Computed values

According to r2SCAN+rVV10, SiNF (Pmn2_1) has a formation energy from the elements of -2.21 eV atom⁻¹.
At the r²SCAN level, Cu3TaSe3S (R3m) shows a formation energy from the elements of -0.63 eV atom⁻¹.
According to r2SCAN+U, ZnCoAl4O8 (F-43m) has a formation energy from the elements of -2.91 eV atom⁻¹.
According to r²SCAN, Ba4Nb2WO12 (R3m) has a formation energy from the elements of -3.10 eV atom⁻¹.
In experiments on CeN (Fm-3m), the formation enthalpy is -78.2 kcal/mol (298 K). At the r²SCAN level, rock-salt cerium nitride shows a formation energy from the elements of -1.70 eV atom⁻¹.
At the r2SCAN+U+rVV10 level, Al2TiCl8 (C2/c) shows a formation energy from the elements of -1.78 eV atom⁻¹.
Measurements on Rb2UO4 (I4/mmm) find a formation enthalpy of -452 kcal/mol (298 K, solution-reaction calorimetry). According to r²SCAN, rubidium uranate (Rb2UO4) (I4/mmm) has a formation energy from the elements of -2.84 eV atom⁻¹.
At the r²SCAN level, Sr2Ag(PO4)2 (C2/m) shows a formation energy from the elements of -2.58 eV atom⁻¹.